DFT results

DFT-PBEsol gives Ga-I a first-shell Ga bond distance (max.) of 2.759 Å.